DFT results

At the DFT-r2SCAN level, the H_{i}–V_{Si} pair in 4H-CSi (most favourable atomic arrangement for each defect charge) (remark: not checked against measurements) shows a lowest principal value of the force dipole tensor at defect charge q = -2, Fermi level at the top of the valence band (positive when it dilates the crystal) of 0.0 eV, a second-largest principal value of the elastic dipole tensor P_ij at q = -2 with the Fermi level at the valence band edge (positive sign for expansion) of 3.6 eV and a largest principal value of the elastic dipole tensor in charge state -2 with the Fermi level at the VBM (positive for lattice expansion) of 12.6 eV.
At the DFT-PBEsol level, Ta_W at the 71° mixed 1/2⟨111⟩ dislocation in W (Im-3m, No. 229) (1/2⟨111⟩(110) slip system, dislocation line along ⟨111⟩, one defect every 8.2 Å along the dislocation) (remark: the same calculation in r2SCAN missed its lab check) shows a segregation energy to the dislocation, sign chosen so that positive means attraction of 0.24 eV.
According to harmonic transition-state theory on r2SCAN+rVV10//rev-vdW-DF2, HI* → H* + I* on Al-terminated D0₂₃-ZrAl3(110) (remark: the same calculation in rev-vdW-DF2 missed its lab check on barriers) has a log10 of the forward rate coefficient in s⁻¹ at 200 °C of 12.2, a log10 of the forward rate coefficient in s⁻¹ at 300 °C of 12.2, a log10 of the forward rate coefficient in s⁻¹ at 400 °C of 12.2, a log10 k_b (s⁻¹ per site, unit coverages) at 300 °C of -4.7 and a log10 of the reactive sticking coefficient at 300 °C of -0.1.
At the r2SCAN+rVV10 on r2SCAN geometries level, cleavage fracture on (111) planes in Nb (Im-3m, No. 229) (cleaved between atomic layers spaced 0.95 Å apart) (remark: not checked against measurements; r2SCAN probably overstates the clean faces' magnetism) shows a relaxed work of separation W_sep in the 1×1 surface cell (both surfaces combined) of 5.56 J/m^2, a rigid decohesion energy (sum over both surfaces, no relaxation) of 6.14 J/m^2 and a maximum traction under rigid separation (estimated at the r2SCAN peak-traction opening) of 31.4 GPa.